crystal; symmetry; case; functional; strain perpendicular to the (001) plane [%]
Sb4SeTe5; R-3m; -1.5% biaxial strain in the (001) plane; PBE+D3(BJ); 1.538
Zr3Nb3C2N4; P4mm; under biaxial strain of -1.5% in the (001) plane; GGA-PBE; 0.534
FeCo3; P4/mmm; under biaxial strain of +1% in the (001) plane; GGA-PBEsol; -1.257
Hf2ZrTi2N5; I4/mmm; under biaxial strain of -0.75% in the (001) plane; GGA-PBEsol; 0.310
α-CdIn2Se4; -; under biaxial strain of -0.5% in the (001) plane; r²SCAN; 0.558
γ-Nb4N3; I4/mmm; under biaxial strain of -1.2% in the (001) plane; GGA-PBEsol; 0.528
GdRu4Ga8; I4/mmm; under biaxial strain of +1.5% in the (001) plane; GGA-PBEsol; -1.645
Ruddlesden–Popper Sr3Ti2O7; -; under biaxial strain of -2% in the (001) plane; GGA-PBE; 1.453
Ba8Sb4OH2; I4/mmm; under biaxial strain of -1.2% in the (001) plane; GGA-PBEsol; 0.593
ThCu2Sn2; P4/nmm; under biaxial strain of +2% in the (001) plane; r²SCAN; -2.561
Ti2Ru3RhAl2; P4/mmm; under biaxial strain of -2% in the (001) plane; r²SCAN; 1.413
BaPt2S3; P41212; under biaxial strain of -1.6% in the (001) plane; GGA-PBE; 1.348